Relaxed structures from a DFT study of an O vacancy near the interface of Al2O3 on In0.5Ga0.5As(110)

They can include metastable forms and reference structures, such as a clean host or a free molecule. Learned potentials proposed many of the starting structures, and made any amorphous part.

A periodic cell (Al120As108Ga60H8In48O179, charge +2), relaxed in HSE06:
523
Lattice="11.849 12.4576 0 -11.849 12.4576 0 0.4713 -0.3127 30.4117" pbc="T T T"
As 1.666 4.092 0.127
As -4.443 8.249 0.167
As 1.653 8.165 0.181
As 7.36 8.243 0.168
As -10.137 12.394 0.175
Ga -8.789 10.275 0.266
As 1.656 12.325 0.316
As 1.962 16.488 0.299
As 1.801 20.506 0.31
As -4.028 16.579 0.435
As 7.865 16.598 0.435
Ga 3.128 6.131 0.477
Ga 3.395 18.558 0.544
Ga -2.761 14.354 0.616
Ga 9.115 14.364 0.633
Ga -2.973 18.878 0.644
Ga -2.899 6.455 0.665
Ga -2.872 10.032 0.708
Ga 8.905 10.044 0.73
Ga 2.786 10.196 0.83
As -4.076 12.269 0.803
As 7.754 12.289 0.836
Ga -9.035 14.524 0.803
Ga 2.927 14.31 0.883
H -3.281 12.291 2.095
H 8.595 12.314 2.101
In 0.262 4.081 2.349
In 0.311 8.174 2.439
As -7.453 10.179 2.405
In -11.59 12.294 2.391
In 0.203 16.529 2.365
In 6.078 8.148 2.472
In -5.704 8.217 2.467
In 0.199 12.292 2.512
In 6.215 16.549 2.514
In -5.73 16.564 2.501
As -1.408 18.601 2.515
In 0.233 20.63 2.47
As -1.295 1.962 2.599
As 4.455 6.11 2.576
As -1.367 6.156 2.555
As -1.374 10.192 2.632
As 4.439 10.198 2.63
As -1.338 14.423 2.594
As -7.365 14.504 2.589
As -1.375 22.682 2.597
In -6.002 12.309 2.656
In 5.903 12.312 2.74
As 4.546 14.502 2.666
As 4.58 18.577 2.656
As 1.721 16.507 4.539
As 1.711 4.06 4.569
Ga -2.776 6.124 4.628
As -4.182 8.186 4.596
As 1.756 8.16 4.622
As 7.66 8.178 4.574
Ga -8.759 10.253 4.57
As -10.102 12.338 4.56
As -4.246 12.329 4.635
As 1.747 12.33 4.632
Ga -2.839 14.409 4.634
Ga 9.071 14.391 4.641
As -4.176 16.495 4.604
As 7.725 16.481 4.632
Ga -2.806 18.57 4.632
As 1.768 20.614 4.576
Ga 3.144 6.092 4.66
Ga 3.094 10.235 4.718
Ga 9.041 10.241 4.657
Ga -2.827 10.259 4.657
As 7.654 12.324 4.691
Ga 3.088 14.43 4.702
Ga -8.764 14.453 4.664
Ga 3.147 18.544 4.66
As -7.384 10.251 6.648
In 0.121 16.476 6.646
In 0.139 20.633 6.649
As -1.443 1.936 6.72
In 0.132 4.028 6.667
As -1.46 6.105 6.715
As 4.478 6.096 6.723
In -5.785 8.175 6.683
In 0.124 8.181 6.67
In 6.077 8.168 6.689
As -1.464 10.267 6.708
As 4.486 10.252 6.749
In 0.137 12.334 6.707
As -7.397 14.415 6.73
As -1.472 14.396 6.699
In -5.78 16.479 6.702
In 6.091 16.475 6.703
As 4.482 18.543 6.719
As -1.456 18.56 6.696
As -1.446 22.714 6.704
In 0.158 24.784 6.662
In -5.8 12.337 6.753
In 6.067 12.338 6.785
As 4.465 14.418 6.754
Ga -8.764 10.245 8.74
As 1.714 20.627 8.73
As 1.69 4.026 8.775
Ga -2.835 6.095 8.794
Ga 3.07 6.096 8.766
As -4.202 8.174 8.77
As 1.704 8.177 8.752
As 7.659 8.173 8.773
Ga 3.083 10.243 8.803
Ga -2.842 10.257 8.774
Ga 9.02 10.254 8.775
As -10.135 12.321 8.764
As -4.214 12.331 8.823
As 1.71 12.322 8.795
As 7.653 12.331 8.85
Ga -8.788 14.413 8.801
Ga -2.835 14.397 8.794
Ga 3.062 14.407 8.819
Ga 9.032 14.394 8.809
As -4.197 16.472 8.784
As 1.686 16.474 8.756
As 7.659 16.466 8.795
Ga 3.072 18.541 8.761
Ga -2.831 18.551 8.787
As 4.459 6.09 10.8
In -5.807 8.16 10.849
In 0.108 8.182 10.833
As -7.387 10.241 10.807
As -1.504 10.254 10.844
As 4.462 18.538 10.796
In 0.117 20.637 10.819
As -1.492 22.711 10.843
As -1.483 1.933 10.902
In 0.113 4.009 10.886
As -1.482 6.091 10.876
In 6.047 8.162 10.852
As 4.467 10.244 10.852
In -5.835 12.343 10.897
In 0.119 12.317 10.887
In 6.025 12.342 10.918
In 11.977 12.319 10.866
As -7.434 14.402 10.88
As -1.493 14.389 10.883
As 4.419 14.398 10.895
In 6.035 16.449 10.861
In -5.822 16.457 10.85
In 0.111 16.458 10.873
As -1.476 18.546 10.865
Ga 3.104 18.544 12.848
As 1.742 4.022 12.947
Ga -2.914 6.059 12.918
Ga 3.099 6.096 12.851
As 1.735 8.175 12.877
Ga -8.702 10.234 12.912
Ga 3.145 10.235 12.944
Ga -2.968 10.28 12.854
Ga 8.893 10.281 12.855
As -10.101 12.288 12.938
As 1.744 16.471 12.934
Ga -2.911 18.517 12.908
As 1.743 20.626 12.864
As -4.265 8.146 12.959
As 7.594 8.149 12.959
As -4.324 12.349 13.023
As 1.742 12.288 12.957
As 7.536 12.348 13.043
Ga -8.76 14.386 12.996
Ga -2.897 14.38 12.952
Ga 3.093 14.38 13.011
Ga 8.966 14.378 12.981
As -4.283 16.457 12.964
As 7.571 16.451 12.976
In -0.035 8.171 14.799
In -0.018 20.628 14.794
As -1.579 22.683 14.848
As -1.598 10.227 14.852
In 0.016 12.256 14.924
In 11.885 12.257 14.916
As -1.392 14.417 14.937
As -1.507 18.5 14.938
As -1.379 1.953 14.972
In 0.166 4.033 15.034
As -1.517 6.042 14.952
As 4.354 6.101 14.968
As -7.344 10.259 15.013
As 4.51 10.26 15.039
In 0.168 16.486 15.018
As 4.354 18.545 14.969
In -5.846 8.125 15.071
In 6.011 8.128 15.071
As -7.413 14.382 15.129
As 4.448 14.387 15.143
In -5.888 16.479 15.068
In 5.989 16.477 15.096
In -5.668 12.36 15.341
In 6.191 12.361 15.362
Ga 2.551 6.34 16.662
Ga 2.556 18.807 16.666
Ga -9.065 9.947 16.753
Ga 2.771 9.938 16.757
Ga 8.965 10.248 16.94
Ga -2.904 10.251 16.945
As -3.992 16.314 16.934
Ga -2.873 6.029 17.025
As -10.163 12.221 16.97
As 1.687 12.224 16.96
Ga -9.036 14.418 17.009
Ga 2.821 14.411 17.02
As 7.888 16.289 16.956
Ga -2.869 18.495 17.002
As 1.076 8.209 17.07
As 1.084 20.675 17.071
As -4.286 8.078 17.213
As 7.581 8.08 17.208
Ga -2.388 14.287 17.19
As 1.464 4.159 17.321
Ga 9.531 14.254 17.261
As 1.457 16.613 17.313
As -4.046 12.419 17.439
As 7.824 12.406 17.45
H -8.323 9.509 18.198
H 3.489 9.504 18.221
H -4.759 16.349 18.236
H 7.101 16.341 18.244
O 3.578 19.154 18.248
O 3.545 6.682 18.259
O -1.503 9.995 18.326
O -1.491 22.45 18.335
O -1.167 15.234 18.417
O -1.13 2.825 18.452
O -1.91 5.569 18.846
O -1.913 18.004 18.826
O 3.411 13.945 18.924
O -8.448 13.953 18.902
O 10.485 12.945 19.041
Al -0.604 16.83 18.989
Al -0.573 4.429 19.062
O -1.404 12.909 19.099
O -6.866 16.597 19.127
O 5.042 16.603 19.139
Al -0.843 11.343 19.242
Al 11.012 11.362 19.227
Al -9.736 12.637 19.314
Al 2.117 12.607 19.3
Al 3.82 5.399 19.401
Al 3.852 8.027 19.379
Al 3.88 17.866 19.372
Al 3.866 20.496 19.383
O -6.596 9.141 19.649
O 5.258 9.121 19.608
Al -4.799 8.513 19.674
Al 7.059 8.497 19.663
O -3.78 9.933 19.734
O 8.07 9.921 19.748
Al -2.105 9.145 19.774
O 0.812 11.199 19.777
Al -2.103 21.607 19.785
O 0.811 23.672 19.798
Al -0.706 1.842 19.948
O -3.085 7.712 19.897
Al -0.72 14.274 19.929
O -3.064 20.154 19.913
Al -7.841 15.226 19.966
Al 4.048 15.226 19.967
O -5.555 11.642 20.129
O 6.279 11.645 20.13
O 2.799 4.183 20.221
O -8.599 11.325 20.246
O 3.238 11.296 20.227
O 1.092 13.842 20.241
O 2.839 16.643 20.155
O 1.099 1.412 20.261
Al -2.852 6.077 20.259
O 2.283 8.402 20.328
Al -2.837 18.509 20.25
O 2.302 20.898 20.32
O 0.699 5.757 20.426
O 4.56 6.668 20.416
Al -6.945 10.681 20.446
Al 4.897 10.659 20.403
O -5.918 14.836 20.45
Al -5.621 16.556 20.393
Al 6.252 16.55 20.439
O 0.772 18.263 20.435
O 4.577 19.129 20.419
O 5.924 14.832 20.465
O -4.489 17.891 20.541
O -4.496 5.451 20.55
Al 1.919 10.129 20.556
Al 1.938 22.621 20.574
O -0.93 3.642 20.724
O -0.571 8.576 20.724
O -0.928 16.091 20.685
O -1.765 10.772 20.82
O 10.093 10.8 20.798
Al -3.742 11.26 20.809
Al 8.092 11.272 20.798
Al -5.518 13.215 20.798
Al 6.293 13.207 20.833
O -0.6 21.008 20.777
Al 0.797 7.44 20.899
Al 0.836 19.934 20.907
O -3.788 13.053 21.139
O 8.03 13.061 21.146
O 6.734 8.015 21.442
Al 1.766 17.2 21.42
Al 1.661 4.684 21.475
O -5.112 8.025 21.462
Al -5.95 6.437 21.597
Al 5.893 6.431 21.577
O -8.308 14.655 21.644
O -1.161 13.722 21.713
O 10.658 13.707 21.69
Al 1.854 14.324 21.727
O 3.531 14.726 21.674
Al 1.85 1.849 21.783
O -2.016 5.986 21.873
O -6.45 17.075 21.882
O 5.436 17.073 21.934
O -1.96 18.41 21.876
Al -0.649 9.984 22.012
Al -0.643 22.51 22.01
O -6.577 12.935 22.13
O 5.169 12.943 22.113
Al -1.631 4.258 22.235
O 1.21 10.026 22.181
O 4.977 10.245 22.161
O -6.858 10.273 22.213
Al -2.818 13.932 22.244
Al 9.012 13.945 22.244
Al -1.566 16.69 22.232
O 1.211 22.465 22.183
O 7.745 10.582 22.446
O 1.124 15.778 22.399
O 1.145 3.268 22.505
O -4.111 10.566 22.46
Al -5.394 9.307 22.624
Al 6.469 9.324 22.588
O -3.047 15.673 22.61
O 8.734 15.673 22.625
O 2.607 5.505 22.716
O 0.568 7.144 22.724
O 2.707 17.964 22.684
O 0.589 19.621 22.725
Al -1.204 19.775 22.875
Al -1.22 7.207 23.006
O -10.438 13.031 22.952
O 1.408 13.136 23.004
Al -7.05 14.508 22.961
Al 4.762 14.517 23.032
Al -0.384 12.923 23.068
Al 11.473 12.961 23.059
O 5.153 6.681 23.151
O -1.42 8.938 23.237
O 5.177 19.168 23.18
O -1.433 21.465 23.21
Al 4.298 5.108 23.319
O -0.791 11.294 23.342
Al -7.083 11.703 23.335
Al 4.716 11.672 23.274
O 11.083 11.329 23.352
Al 4.371 17.57 23.386
O -0.705 4.443 23.713
O -2.881 12.959 23.728
O 8.926 12.987 23.729
Al 1.961 9.726 23.751
O -5.35 14.569 23.827
Al 1.945 22.153 23.759
Al 1.948 6.68 23.915
O 2.871 8.241 23.865
O 6.4 14.51 23.899
O -0.738 16.755 23.882
Al 1.987 19.063 23.909
O 2.875 20.68 23.911
Al -3.891 11.457 24
Al 7.92 11.5 24.002
O -7.563 15.942 24.023
Al 0.524 15.472 24.068
Al 7.565 15.832 24.118
Al -4.184 15.887 24.073
O 4.219 15.958 24.104
O 6.141 8.784 24.21
O 3.204 10.947 24.166
O -8.701 10.989 24.162
O 6.207 11.779 24.224
O -7.781 13.292 24.155
O 4.017 13.298 24.194
Al 0.482 3.063 24.282
O -5.734 8.815 24.269
O -5.582 11.836 24.307
O -0.673 1.649 24.356
Al 4.511 7.713 24.409
O -0.63 14.101 24.366
Al -9.516 13.049 24.486
O -1.758 19.316 24.528
Al 4.516 20.167 24.467
O -1.744 6.744 24.621
Al -1.134 10.094 24.643
Al 2.296 13.231 24.559
O -4.871 17.31 24.644
Al -1.123 22.579 24.641
O 6.847 17.258 24.677
O 2.056 2.281 24.949
O 3.595 6.076 24.906
O 0.696 9.768 24.952
O -3.004 10.345 25.021
O 8.878 10.412 24.991
O 1.951 14.931 25.015
O 3.638 18.545 24.958
O 0.693 22.171 24.975
Al -0.641 18.066 25.093
Al -5.661 13.395 25.19
Al -2.313 13.819 25.228
Al 9.522 13.846 25.207
O 1.007 18.386 25.179
Al -0.616 5.384 25.256
Al 5.954 13.231 25.289
O -3.009 15.453 25.341
O 0.898 6.451 25.393
O 8.801 15.464 25.354
Al -8.156 15.271 25.535
Al 3.646 15.429 25.688
O 0.251 3.893 25.848
Al 6.536 8.547 25.921
Al -5.307 8.556 25.971
Al -8.627 11.04 26.007
Al 3.297 11.135 25.975
O 7.662 13.01 25.955
O -4.046 13.063 25.962
O -4.349 7.046 26.1
O 4.807 8.228 26.134
O -9.835 12.316 26.053
O 2.077 12.425 26.093
O -4.327 19.513 26.076
Al -2.582 19.535 26.115
Al -2.596 7.047 26.155
O -7.03 8.202 26.234
O -6.77 14.307 26.29
Al -5 17.819 26.285
Al 6.782 17.816 26.313
O -1.082 10.356 26.425
O -7.012 11.146 26.392
O 4.89 11.581 26.359
O 4.959 14.363 26.367
O -1.09 22.707 26.437
Al 3.779 5.652 26.631
O -1.548 18.145 26.645
O 3.011 4.012 26.717
Al 3.687 18.187 26.704
O -1.65 5.679 26.756
O 2.518 9.812 26.846
Al 0.655 9.994 26.799
Al -2.872 10.119 26.837
Al 8.956 10.144 26.79
O -1.671 13.98 26.844
O 7.115 9.87 26.927
O 10.063 13.926 26.864
O 2.471 22.195 26.927
Al 0.63 22.351 26.855
O 2.975 16.517 26.971
O 5.37 5.471 27.063
Al 1.187 6.855 27.139
O -4.723 9.812 27.065
Al -2.859 15.56 27.142
O 5.297 17.931 27.088
Al 1.336 3.696 27.232
Al 8.96 15.579 27.155
O -2.395 8.386 27.28
O -2.443 20.838 27.273
O 2.902 7.017 27.421
Al 3.724 8.633 27.513
O -4.105 16.817 27.476
O 7.697 16.826 27.498
O 0.318 8.319 27.591
Al 3.736 21.111 27.571
Al 5.742 10.8 27.697
Al -3.943 12.842 27.727
Al 7.908 12.863 27.703
O 2.925 19.506 27.655
O 0.929 2.014 27.814
Al -6.127 10.727 27.794
Al -10.109 12.811 27.843
O 0.328 20.755 27.848
O 0.762 5.299 27.94
Al 1.774 12.855 27.901
O -2.782 11.534 27.975
O 0.505 11.545 27.959
O 9.055 11.527 27.952
Al -6.879 13.725 28.033
O 1.001 14.561 28
O 0.463 23.943 27.959
Al 4.978 13.74 28.099
Al -0.778 1.902 28.22
O -5.589 12.371 28.247
O -8.443 13.076 28.155
Al -0.735 14.405 28.239
O -1.459 3.55 28.305
Al -0.972 5.24 28.333
O 6.281 12.397 28.314
O -3.782 14.489 28.258
O 8.032 14.504 28.266
O -1.436 16.048 28.255
Al 1.846 16.163 28.326
Al -0.939 17.725 28.264
O 0.839 17.732 28.284
O 3.385 13.181 28.355
O 4.733 9.636 28.484
Al 1.395 19.478 28.538
Al -1.175 8.279 28.61
Al -1.293 20.762 28.633
O -7.218 9.649 28.756
Al -1.128 11.537 28.759
Al 10.692 11.521 28.766
Al -4.881 15.819 28.846
Al 6.961 15.829 28.877
O -6.397 15.062 28.99
O 5.439 15.089 29.06
O -1.307 6.631 29.341
O -1.332 19.083 29.299
O -1.262 9.858 29.451
O -1.152 13.233 29.472
O 10.684 13.208 29.481
O -1.344 22.322 29.491
H 4.679 5.834 29.744
H 4.861 18.275 29.749
